DFT results

1. beta-Sr2SiO4 (P2_1/c): HSE theoretical band gap 6.34 eV